RuAl (CsCl prototype) with Ru replaced by W at the Σ5 [001](210) STGB, 0.84 at/nm² of solute; r²SCAN; smallest distance between an tungsten atom and any ruthenium atom 2.49 Å; smallest distance between an tungsten atom and any aluminum atom 2.58 Å; grain boundary expansion relative to the clean boundary, measured along the boundary normal 0.02 Å